First-principles data

MgCdZn2Se3S (Cm, monoclinic) | LDA (remark: doubtful: it includes the strain energy of another functional's geometry) | formation energy referenced to the R3m phases of MgCdZn2S4 and MgCdZn2Se4 -3.561 meV per atom